Mn₆Fe₆Pt₂CoNi (#107) was studied in r²SCAN, where its density of states within about 0.4 eV of the Fermi level equals 0.690 states/eV per atom, its spin polarisation near the Fermi level equals -56.28 %, its largest spin moment on one atom equals 3.718 μB and its energy of mixing from Mn3Fe3PtNi and Mn3Fe3PtCo in the P4mm structure equals 1.183 meV/atom.